We ran DFT-HSE06 on Mg on Bi's site in Aurivillius-phase SrBi2Ta2O9 in Cmc21 (remark: this charge state isn't settled) and found that its closest magnesium–oxygen distance, charge state +3 is 1.97 Å and its off-centre displacement of the Mg atom at charge +3 is 0.46 Å.